CuO₂Sn (space group P4mm, tetragonal), pressurized to 3 GPa by PBE+D3(BJ) -> electronic density of states near the Fermi level (within about 0.2 eV) 0.477 states/eV per atom, average Fermi velocity 3.305 10⁵ m/s
Al₂O₆ScY (space group P3̄m1, trigonal), +0.5% equibiaxial strain in (101̄0) by DFT-PBE -> unit-cell parameter c 11.62 Å, density 4.149 g/cm^3, mean nearest-neighbor separation 1.941 Å, shortest Al–X distance (X in the first shell) 1.852 Å, maximum first-shell bond length around aluminum 1.942 Å, out-of-plane strain ε_⊥ for the (101̄0) orientation -0.481 %
ordered Hg₀.₅Mg₀.₅S (space group P3m1, trigonal) by SevenNet-l3i5+D3(BJ) (machine-learned potential) (remark: without LO-TO splitting) -> highest optical phonon frequency at Γ 323 cm^-1
ordered CsI₀.₇₅Br₀.₂₅ (space group Im3̄m, cubic) by PET-OMat-S+D3(BJ) (machine-learned potential) -> volume 46.0 Å^3/atom
NiPt₃Si₄ (space group Pm, monoclinic), under biaxial strain of -1.5% in the (001) plane, other dimensions fixed by MACE-MPA-0 (machine-learned potential) -> E_strain 8.454 meV per atom, direction-averaged in-plane stress σ_ip (positive for tension) -6.528 GPa
HfN₅Ti₂V₂ (space group R3̄m, rhombohedral) by DFT-PBEsol -> formation energy per atom -1.63 eV per atom
ordered In₀.₅Al₀.₅As (space group P3m1, trigonal) by DFT (r2SCAN) -> Hill shear modulus 35.04 GPa, Young's modulus (Voigt–Reuss–Hill average) 89.29 GPa, elastic constant C11 116.0 GPa, elastic constant C12 45.68 GPa, elastic constant C13 32.69 GPa
Ba2ZrFeO6 (space group Fm-3m) by DFT-PBE (remark: doubtful) -> volume 13.3 Å^3/atom
CoGeNiSi (space group Pm, monoclinic), ε_[100] = -1.6%, uniaxial by DFT (r2SCAN) -> electronic density of states near the Fermi level (within about 0.2 eV) 0.300 states/eV per atom
Hg3SSe2 (space group P-3m1), on the lattice of Cd3SSe2 by DFT (LDA) (remark: doubtful) -> electronic density of states near the Fermi level (within about 0.2 eV) 0.437 states/eV per atom
ordered Hf₀.₅Zr₀.₅N (space group P6̄m2, hexagonal) by MS2 (remark: doubtful) -> average Fermi velocity 4.746 10⁵ m/s
GaLi₂ (space group P6̄2m, hexagonal) by DFT (LDA) -> calculated electronic band gap 0.00 eV